{"compound": "the reaction MoO2I* → MoOI* + O* on Mo(110)", "method": "rev-vdW-DF2", "remark": "the saddle has no imaginary mode on a rigid slab; an earlier saddle may be higher", "Mo-O bond length in the transition state (breaking bond) [Å]": 3.05, "net Bader charge of the adsorbate at the transition state [e]": -2.09, "ZPVE correction to the forward barrier height [eV]": -0.01}